Task: estimate the DFT (r2SCAN) result for Cl substituting for Si at the (114)[1-10] symmetric tilt grain boundary in C11b MoSi2 (substituting for Si 1.6 Å from the boundary plane, one solute atom per 0.81 nm²) (remark: not checked against measurements).
Answer: segregation energy from a substitutional site in bulk MoSi2 (negative if bound) -1.56 eV